a mean-field microkinetic model on RPBE//rev-vdW-DF2 (worse than guessing on published processes) predicts that the thermal ALD cycle WBr5 → purge → SiH4 → purge for WSi2 on Si-terminated WSi2(112) of the tetragonal phase (doses: 10 Pa for 2 s then 100 Pa for 10 s, with 5 s purges) (remark: this model missed its lab check; growth from the precursor alone may be false; some by-products' volatility is assumed; saturation is unsure, as dense layers rebuild the surface; no growth of WSi2; that may be false, as this functional puts deposition too far uphill; not yet steady) has a net areal density of Si atoms added per cycle at 100 °C of -0.077 atoms/nm² and a net areal density of W atoms added per cycle at 100 °C of 0.00 atoms/nm². a mean-field microkinetic model on r2SCAN+rVV10//rev-vdW-DF2 (worse than guessing on published processes) predicts that thermal ALD of TiSi2 on Si-terminated C49-TiSi2(021) (axes a < c < b) from TiCl4, then SiCl4, then H2 (doses: 10 Pa for 2 s then 100 Pa for 10 s then 100 Pa for 10 s, with 5 s purges) (remark: this model missed its lab check; no growth of TiSi2; that may be false, as this functional puts deposition too far uphill; not yet steady) has a net areal density of Si atoms added per cycle at 300 °C of -0.038 atoms/nm² and a net areal density of Ti atoms added per cycle at 300 °C of -0.019 atoms/nm².